DFT results

HISS+SOC gives BaCu2Al [C2/m] (remark: doubtful: the k-mesh, or the interpolation on it, may be too coarse) a mean density of states in a window of roughly ±0.4 eV centred on EF of 0.487 states/eV per atom.